Calculated properties

rev-vdW-DF2//r²SCAN+rVV10 gives an inhibitor layer of ethanol (bound by EtOH → C2H5O* + ½ H2) on clean Cu(111) surface (1.48 nm² cell) (remark: r2SCAN+rVV10 missed its lab check on layers' densities and losses) a reaction energy per additional molecule on increasing the coverage from 0 to 0.7 nm⁻² of -0.32 eV, a reaction energy per additional molecule on increasing the coverage from 0.7 to 1.3 nm⁻² of -0.30 eV, a reaction energy per additional molecule on increasing the coverage from 1.3 to 2 nm⁻² of -0.30 eV, a reaction energy per additional molecule on increasing the coverage from 2 to 2.7 nm⁻² of -0.21 eV, a reaction energy per additional molecule on increasing the coverage from 2.7 to 3.4 nm⁻² of -0.18 eV and a reaction energy per additional molecule on increasing the coverage from 3.4 to 4 nm⁻² of -0.22 eV. optB88-vdW on rev-vdW-DF2 geometries predicts that an ordered monolayer of the carboxylic acid C3H6O2 (R-COOH → RCOO* + ½ H2, R = ethyl) on bare W(110) surface (remark: not checked against measurements; a small difference, which magnifies errors; at one density or more, a carboxylate has bent over, and binds through its carbon too) has a reaction energy per additional molecule as coverage goes from 3.54 to 4.04 nm⁻² (negative if favourable) of -3.3 eV.